Computed values

With GGA-PBEsol, we obtain for CuAu-type CuInS2 a lowest optical phonon frequency at Γ (imaginary shown as negative) of 65.20 cm-1, a 589 nm reflectivity of 26.39 %, a refractive index at 589 nm of 2.842, a k (589 nm) of 0.827, a refractive index at 193 nm of 1.812 and a k (193 nm) of 1.776. In the lab, CuInS2 (chalcopyrite, I-42d) shows a refractive index of 2.6.

With HSE, we obtain for PbBeZn2Se4 (space group P3m1, No. 156) a calculated VBM–CBM gap of 1.02 eV.

With r2SCAN-L, we obtain for CS2 (space group Cmce, No. 64) a calculated VBM–CBM gap of 3.38 eV.

With r²SCAN, we obtain for Co4Ga3Sn (space group P4/mmm) (+1.5% uniaxial strain along [100], other dimensions held) an average nearest-neighbor distance ⟨d_NN⟩ of 2.507 Å, a shortest Sn nearest-neighbour distance of 2.707 Å and a longest Sn bond length in the first coordination shell of 3.196 Å.